Calculated properties

Task: estimate the PBEsol result for germanium on the platinum site in In3Pt2 (P-3m1) (1/12 substitution).
Answer: density of states within about 0.4 eV of the Fermi level 0.299 states/eV per atom

Task: estimate the r2SCAN result for AlTe2Y6 (P-62m).
Answer: energy of formation -0.8 eV per atom

Task: estimate the HSE06 result for the (11-20) surface of MnCuGa (P-6m2) (6.1 Å film).
Answer: theoretical band gap 0.0 eV

Q: What does r2SCAN give for CoGdSi3 (I4mm)?
A: The net moment is 1.4 μB per atom.